Fe3CuSb8 [P2/m] was studied in r2SCAN meta-GGA, where its DOS(E_F) equals 0.35 per eV per atom.